| Compound | System | Method | Remark | Core-level C 1s binding energy (from the vacuum level of the adsorbate-free surface, calibrated to one measured line) [eV] |
|---|---|---|---|---|
| dehydrated a-SiO₂ surface carrying free OH groups (1.4 per nm²) alongside strained, exposed Si atoms | C atom (bonded to O and 2 C; one of 2 alike) of intact adsorbed acetylacetone (enol), at a coverage of 0.69/nm² | r2SCAN ΔSCF on r2SCAN+rVV10 geometries | its lab check passed, but had no case like this; one small patch, and a learned potential made the glass; the surface is metastable, as it has a lower form; at best metastable, as a reacted form is lower; less sure, as electrons probably drifted into a level that the hole pulls down | 293.83 |